[r²SCAN+rVV10//rev-vdW-DF2] I atom transfer from adsorbed AlH2I to the Al-terminated Ni2Al3(10-11) surface, leaving AlH2* (remark: this method puts whole depositions too far uphill): reaction energy at infinite separation of the adsorbed species = -0.28 eV
[r²SCAN+rVV10] isolated Co adatom at a close-packed step edge of Au(100): distance to the closest Au atom at the foot of the step = 2.55 Å, Bader atomic charge at the step foot = 0.56 e, absolute value of the Hirshfeld magnetic moment at the step's foot = 2.15 Bohr magnetons
[LAK on r²SCAN geometries] amorphous indium-zinc oxide (5:1 In:Zn), In atom (bonded to 6 O; 3.35 Å from the defect) at an O vacancy with one H 4.1 Å away (charge +1; as H on metal; the missing O was bonded to 4 In; the metals nearest to the vacant site are In at 2.2 Å, In at 2.3 Å, In at 2.5 Å, In at 2.7 Å and Zn at 2.9 Å) (remark: such values missed their lab check, which had only other elements; a learned potential made the glass): quadrupole coupling constant C_Q of ¹¹⁵In = 173 MHz
[HSE06 on r²SCAN geometries] amorphous multicomponent oxide with In, Ga and Zn cations in a mole ratio of 2:3:1, Ga atom (bonded to 4 O; 2.38 Å from the defect) at an O vacancy holding one H (charge +1; as H on metal; the missing O was bonded to 1 In, 2 Ga and 1 Zn; nearest metals Ga at 2.0 Å, Zn at 2.1 Å, In at 2.3 Å, Ga at 2.4 Å and Ga at 3.4 Å) (remark: such values missed their lab check; a learned potential made the glass; includes a lasting rearrangement of the glass): ⁷¹Ga quadrupole coupling constant (C_Q) = -17.4 MHz
[HISS] α-quartz silicon dioxide [P3221], F_O-Sn_Si, spin magnetic moments of 1 and 0 μB in charge states 0 and -1, respectively, metastable in charge state -1 (remark: it has rearranged away from the named sites; such values missed their lab check): Eem^vert (e⁻ capture, initial q = 0) = 2.16 eV, vertical optical transition energy for electron ionization at q = -1 = 4.99 eV, vertical emission energy for radiative capture of a hole by the defect in charge state -1 = 3.99 eV, vertical photoionisation energy for hole release from charge state 0 = 6.82 eV
[ωB97M-V//r²SCAN+rVV10] hexafluoroacetylacetone (enol) adsorbed on fluorinated bixbyite In2O3(111), with 3.4 bridging F per nm², coverage 0.56 per nm², reacted: split into C5HO2F6 (on In) and H (on O), 1 O-H bond opened (remark: not checked against measurements; other products may be lower): reactive adsorption energy relative to the gas-phase molecule (negative = exothermic) = -2.05 eV
[DD-PBE0 on HSE06 geometries] sapphire (aluminum oxide), C_O-Y_Al, charge +1, spin 1/2, about C1 symmetry, nucleus: Al with 5 O at 1.86 to 1.99 Å and 1 C at 2.10 Å, 2.1 Å from the atom with the most spin (remark: a lower, rearranged state exists): e²qQ/h of ²⁷Al = -3.53 MHz, spin-up minus spin-down electron count in the atom's Voronoi cell = 0.032 electrons
[r²SCAN ΔSCF on r²SCAN+rVV10 geometries] clean m-ZrO2(-111), I atom (in I3Ti; bonded to Ti) of reacted TiI4 (split into I3Ti (on O and Zr) and I (on Zr)), adsorbed at an areal density of 0.75/nm² (remark: its lab check passed, but had no case like this; other products may be lower): binding energy Eb of the iodine 3d5/2 level with respect to the vacuum level of the surface without adsorbates (calibrated to one measured line) = 623.91 eV
[optB88-vdW//rev-vdW-DF2] dissociation step *CCCHCO → *CHCC + *CO on the (100) facet of Rh (remark: not checked against measurements): reaction energy at infinite separation of the adsorbed species = -0.35 eV
[RPBE//rev-vdW-DF2] reaction TiCpCl3(g) + 7/2 SiH3CH3(g) → TiSi2(s) + 17/6 CH3CCH(g) + 3/2 SiCl2(g) + 22/3 H2(g) (remark: this method missed its lab check, putting depositions too far uphill): electronic reaction energy ΔEr = 9.16 eV, Gibbs reaction energy at 200 °C, all gases at 1 bar each = 3.98 eV, Gibbs reaction energy at 300 °C, all gases at 1 bar each = 3.07 eV, Gibbs reaction energy at 400 °C, all gases at 1 bar each = 2.14 eV
[DFT (r2SCAN)] amorphous multicomponent oxide with In, Ga and Zn cations in a mole ratio of 2:1:2, O atom (bonded to 3 In and 1 Zn at 1.98 to 2.24 Å), quenched structure 6, no defects (remark: such values missed their lab check; a learned potential made the glass): oxygen-17 quadrupolar coupling C_Q = 1.39 MHz, EFG tensor asymmetry = 0.80
[r²SCAN + transition-state theory] interstitial H in amorphous In-Ga-Mg oxide (In:Ga:Mg = 1:1:1), 154-atom sample no. 6 (remark: a learned potential made the glass; the activation energy is too high, to judge by measurements on In-Ga-Zn oxides): log10 of the defect diffusion coefficient in cm²/s at 100 °C, with the Fermi level at the CBM and trapping at charge -1 = -18.2, log10 of the defect diffusion coefficient in cm²/s at 200 °C, with the Fermi level at the CBM and trapping at charge -1 = -14.6, log10 of the defect diffusion coefficient in cm²/s at 300 °C, with the Fermi level at the CBM and trapping at charge -1 = -12.3, log10 of the defect diffusion coefficient in cm²/s at 400 °C, with the Fermi level at the CBM and trapping at charge -1 = -10.6
[r²SCAN+rVV10 on rescaled PBEsol geometries] iron [Im-3m], decohesion at a (100) layer of antimony atoms substituting for iron, Sb areal density 3.22 nm⁻², i.e. 1 per 4 in-plane primitive cells, uncharged cell, interlayer spacing 1.39 Å at the cut (remark: not checked against measurements): relaxed work of separation W_sep (both surfaces combined) = 4.33 J m⁻²
[DD-PBE0 on r²SCAN geometries] single Y impurity atom in fluorosilicate glass (FSG) (SiOF) with 7% F, average of the lowest-energy sites of the cells (remark: not checked against measurements; the glass is a bond-switching model; charge or spin leaves the guest in some cells): (+/0) defect level above the top of the valence band = 8.23 eV
[r²SCAN on HSE06 geometries] h-boron nitride [P63/mmc], B_N-C_N, at the measured lattice, charge 0, spin 1/2, about C1 symmetry, nucleus: N with 3 B at 1.47 to 1.48 Å, 2.76 Å from the atom with the most spin (remark: the sign means little, as η is near 1): e²Qq/h (¹⁴N) = -0.41 MHz
[PBEsol ΔSCF on r²SCAN+rVV10 geometries] (110)-oriented GaAs whose outermost Ga atoms each carry one OH and whose outermost As atoms each carry one H, surface O atom (bonded to Ga, and to W of the adsorbate; 0.1 Å below the adsorbate-free surface's top heavy atom) beside the adsorbed product of the step O-H* + WF6 → O-WF5* + HF, adsorbed at an areal density of 0.74/nm² (remark: its lab check passed, but had no case like this; the surface is metastable, as it has a lower form; the product may have lower forms; less sure, as electrons probably drifted into a level that the hole pulls down): binding energy Eb of the oxygen 1s level with respect to the vacuum level of the surface without adsorbates (calibrated to one measured line) = 536.44 eV
[DFT (r2SCAN)] amorphous multicomponent oxide with In, Ga and Zn cations in a mole ratio of 2:1:3, Zn atom (bonded to 4 O; 3.80 Å from the defect) at an O vacancy (charge 0; the missing O was bonded to 3 In; nearest metals In at 1.9 Å, In at 2.0 Å, In at 2.6 Å, Ga at 2.7 Å and Ga at 3.2 Å) (remark: such values missed their lab check; a learned potential made the glass; the sign means little, as η is near 1): C_Q(⁶⁷Zn) = -15.6 MHz, EFG tensor asymmetry = 0.97
[DFT (r2SCAN)] amorphous gallium-zinc oxide (5:1 Ga:Zn), Ga atom (bonded to 5 O; 3.67 Å from the defect) at interstitial H (charge -1; as H on metal; nearest metals Ga at 1.6 Å, Ga at 2.1 Å, Ga at 2.5 Å, Ga at 3.0 Å and Ga at 3.7 Å) (remark: such values missed their lab check; a learned potential made the glass; usually not the lowest form at this charge; includes a lasting rearrangement of the glass): ⁷¹Ga quadrupole coupling constant (C_Q) = -27.3 MHz, EFG tensor asymmetry = 0.44
[DFT (r2SCAN)] 4H-silicon carbide [P63mc], O_C-S_C, 4H polytype, charge state 0, at the C site with 4 Si neighbors at 1.89 Å and the C site with 4 Si neighbors at 1.88–1.90 Å (remark: such values missed their lab check): initial-state C 1s core-level binding energy shift relative to the pristine crystal for an atom 4.4 Å from the defect center = -0.31 eV, initial-state C 1s core-level binding energy shift relative to the pristine crystal for an atom 4.7 Å from the defect center = -0.43 eV
[PBEsol ΔSCF on r²SCAN+rVV10 geometries] hydroxylated anatase TiO2 (001) facet with 4.7 singly coordinated OH groups per nm², N atom (in C10H31N5Ta; bonded to 2 C and Ta; one of 4 alike) of reacted Ta(NMe2)5 (turned into C10H31N5Ta (with H from the slab, on O)), adsorbed at an areal density of 0.78/nm² (remark: not checked against measurements; the real surface's full reconstruction is left out; other products may be lower): N 1s core-level shift referenced to N with 2 C neighbours and one Ta neighbour in Ta(NMe2)5 vapour, averaged over 5 such atoms = -0.01 eV
[RPBE//r²SCAN+rVV10] N/Si(100), coverage 3.4 N nm⁻², adsorbed on the clean p(2×2) buckled-dimer reconstruction, reaction NH3(g) → N(surface) + 3/2 H2(g), 1.18 nm² slab cell (remark: r2SCAN+rVV10 missed its lab check on metals; a rebuilt layer, which a real surface needn't reach): mean energy of reaction for building up this coverage from zero = -0.03 eV
[PBEsol on HSE06 geometries] A-type lanthana, Si_La-O_i, charge +2, spin 1/2, about Cs symmetry, nucleus: La with 7 O at 2.31 to 2.73 Å, 3.3 Å from the atom with the most spin, mean of 2 alike: spin-up minus spin-down electron count in the atom's Voronoi cell = 0.003 electrons
[r²SCAN+rVV10] bare Mo(110) surface, band of the bend of CH bonded to two C and two Mo (mixed with the C-C stretch of CH bonded to two C and Mo; C-C stretch of CH bonded to two C and two Mo; the 2nd highest in wavenumber of 7 such; one mode per cell) at the reacting site after the step RuCp2 → Ru(C5H5)* + C5H5*, 1.1 nm² per periodic cell (remark: not checked against measurements; the product may have lower forms): IR intensity per cell with the field normal to the surface = 0.0 km/mol
[ωB97M-V/SMD//B3LYP-D4] aqueous-phase hydrolysis of the Si-O linkage by water in the Si(OH)2F-OSi(OH)3 cluster representing SiO2, 1 extra explicit H2O, pure water, associative mechanism (remark: this method missed its lab check): gas-phase electronic contribution to the activation free energy at 25 °C = 8.6 kJ mol⁻¹, continuum solvation contribution to ΔG‡ at 25 °C = 4.0 kJ mol⁻¹, zero-point vibrational energy (ZPVE) contribution to the Gibbs energy of activation at 25 °C = 14.9 kJ mol⁻¹, thermal correction to ΔH‡ at 25 °C (ZPE not included) = -10.0 kJ mol⁻¹, entropy term (-TΔS) of the free energy barrier at 25 °C = 58.8 kJ mol⁻¹
[r²SCAN on HSE06 geometries] alpha-quartz GeO2 [P3121], Y on Ge's site next to Y on Ge's site, charge -1, spin 1/2, about C1 symmetry, nucleus: Y with 7 O at 2.09 to 3.01 Å, part of the defect, 4.74 Å from the atom with the most spin (remark: this charge is never the stable one; the isotropic part lacks core polarization): ⁸⁹Y isotropic hyperfine coupling constant = -2.17 MHz, anisotropic ⁸⁹Y hyperfine parameter b (A∥ = a + 2b) = -0.53 MHz
[DFT (r2SCAN)] NbN [P-6m2], Au atom occupying a N lattice site (remark: not checked against measurements): solution energy of Au relative to bulk Au and N2 = 11.16 eV
[r²SCAN+rVV10] Ge(111) with one H on each top Ge atom, etch step (*Ge)GeH3 + H(g) → *Ge• + GeH4(g) (H• breaking the last Ge-Ge back bond), 1.25 nm² slab cell (remark: not checked against measurements): reaction energy at infinite separation of both reactants and products = -1.04 eV, ΔE from separated reactants to adsorbed products, prior to desorption = -1.21 eV, E_des(product) = 0.17 eV
[DFT (r2SCAN)] amorphous In-Zn oxide (In:Zn = 1:1), O atom (bonded to 3 Zn at 1.91 to 1.95 Å), defect-free, quenched sample 5 (remark: such values missed their lab check; a learned potential made the glass): oxygen-17 quadrupolar coupling C_Q = -3.86 MHz, EFG tensor asymmetry = 0.84
[DFT (PBEsol)] individual Sb atom on the (100) surface of Ir (remark: the same calculation in r2SCAN+rVV10 missed its lab check on barriers): minimum activation energy for surface diffusion by hopping = 1.099 eV
[r²SCAN+rVV10] pristine Co(0001), Cl atom (in Cl3OW; bonded to W) of reacted WOCl4 (split into Cl3OW (on Co) and Cl (on Co)), adsorbed at an areal density of 1.19/nm² (remark: other products may be lower): Cl–W bond length = 2.30 Å, height z (z = 0 at the top heavy atom of the adsorbate-free surface) = 3.8 Å
[r²SCAN+rVV10 on rev-vdW-DF2 geometries] clean rutile SnO2(110) slab, ordered monolayer of the carboxylic acid C7HF5O2 (R-COOH → RCOO* + H*, R = pentafluorophenyl, H* on a surface anion), surface density 3.11 molecules per nm², 2 in each cell (remark: this kind of calculation missed its lab check; sensitive to the slab's thickness; such changes were mostly too negative): work function shift relative to the uncoated surface, from the vacuum potential step in the absence of band bending = -0.71 eV
[hybrid DFT (HSE06)] rock-salt lead(II) selenide [Fm-3m], Sn_Se center: shortest Sn–Se bond length, q = +4 = 2.69 Å, magnitude of the Sn displacement from its lattice site for defect charge +4 = 2.17 Å